Computed values

Compound	Symmetry	Case	Functional	Remark	Result	expt.
CuGaSeS	Cc	-	DFT (r2SCAN)	-	volume per atom 20.1 Å3/atom	-
KAlTe2	I4/mcm, tetragonal	-	DFT (r2SCAN)	-	crystal density 4.07 g/cc; signed distance to the hull of all other phases (positive above) -68 meV per atom; cohesion energy 3.21 eV per atom	-
TbMg2 Laves phase	-	-	DFT (r2SCAN)	-	crystal density 4.42 g/cc; signed distance to the hull of all other phases (positive above) 4 meV per atom; DOS(EF) 0.96 per eV per atom	-
MgCrAs	Amm2, orthorhombic	-	DFT (r2SCAN)	-	bulk elastic modulus 76 GPa	-
ErCoSi	Pnma, orthorhombic	-	DFT (r2SCAN)	4f moments left out	magnetic moment per atom 0.00 μB/atom	-
Rb7O3F	Cmcm, orthorhombic	-	DFT (r2SCAN)	-	rigidity modulus 9 GPa; Young's modulus 24 GPa	-
Sr6Ni	Cmcm, orthorhombic	double counting: fixed, bands: pbesol, kelvin: 600	PBEsol+DMFT at 600 K with a fixed double counting, paramagnetic	-	PM-state E_gap (DMFT) 0.0 eV; DMFT mass enhancement 1/Z 1.07; DMFT Sommerfeld coefficient Cel/T per formula unit 18.7 mJ/(mol K²); maximum single-axis long-lived local moment of the paramagnetic phase from DMFT 0.10 μ_B; maximum instantaneous local moment along a single axis (DMFT) 0.90 μ_B	-
rubidium superoxide (RbO2)	Immm, orthorhombic	-	DFT (r2SCAN)	-	calculated band gap Eg 0.21 eV	-
Li2Pd	P6/mmm	(30-31) surface	DFT (r2SCAN)	-	surface energy σ 0.80 J/m2	-
Ta3Mn7FeAl	P3m1, trigonal	(0001)-oriented surface	DFT (r2SCAN)	-	surface energy σ 1.85 J/m2	-
CuCrZrSe4	Imma	(011) surface	DFT (r2SCAN)	-	E_vac − EF 5.03 eV	-
Sr6Y2Al4O15	P2/c	-	DFT (r2SCAN)	-	calculated band gap Eg 4.90 eV	-
Sn4Te3Se	P2/c, monoclinic	-	r²SCAN+rVV10	-	rigidity modulus 28 GPa; Young's modulus 69 GPa	-
V3Cr2B6	Cmmm, orthorhombic	(101)-oriented surface, NSP calculation	DFT (r2SCAN)	-	surface energy σ 3.06 J/m2	-
LaCu4Ga	Cmmm, orthorhombic	-	DFT (r2SCAN)	-	rigidity modulus 42 GPa; Young's modulus 112 GPa	-
SrAuP	P6_3/mmc, hexagonal	(10-11)-oriented surface	r²SCAN+rVV10	-	E_vac − EF 2.49 eV	-
boron trioxide-II	-	(100)-oriented surface	DFT (r2SCAN)	-	surface energy σ 0.81 J/m2	B2O3 (phase not stated): mean surface energy = 0.096 J/m² (solid)
SrCaMgP2	P3m1, trigonal	-	DFT (r2SCAN)	-	rigidity modulus 30 GPa; Young's modulus 76 GPa	-
V2PtN	P6_3/mmc, hexagonal	-	DFT (r2SCAN)	-	crystal density 11.14 g/cc; signed distance to the hull of all other phases (positive above) 71 meV per atom; cohesion energy 5.90 eV per atom; DOS(EF) 0.64 per eV per atom	-
Ca3SbP	Pm-3m, cubic	-	DFT (r2SCAN)	-	ε_elec from r2SCAN 9.94	-
C6O3N6	P2_1, monoclinic	(11-1)-oriented surface	r²SCAN+D4	-	surface energy σ 0.13 J/m2	-
alpha-alane (AlH3)	-	-	DFT (r2SCAN)	-	crystal density 1.49 g/cc; cohesion energy 2.72 eV per atom	density = 1.477 g/cm³ (α), cohesive energy = 2.67 eV per atom
LaNi4Si	Cmmm, orthorhombic	(131)-oriented surface, NSP calculation	DFT (r2SCAN)	-	E_vac − EF 3.69 eV	-
SrLaPt8B2	P6/mmm, hexagonal	-	DFT (r2SCAN)	-	volume per atom 16.6 Å3/atom	-